According to rev-vdW-DF2, the reaction SiCH3* → CH3* + Si* on Ru/Si-terminated CsCl-type RuSi(110) (remark: not checked against measurements) has a reaction energy relative to isolated adsorbed species, without coadsorbate interactions of 0.99 eV.